crystal, symmetry, system, method, remark, "H − H(P63mc, form 1) [meV per atom]"
6H-SiC, P63mc, "at 12 GPa, started as P63mc (form 2)", GGA-PBE, doubtful: it includes the strain energy of another functional's geometry, 0.030